DFT results

[PBEsol+DMFT] HfZrVS₆, atomically thin sheet: largest long-lived d-shell local moment in the paramagnetic state = 1.037 μB, largest unscreened (instantaneous) d-shell local moment = 1.866 μB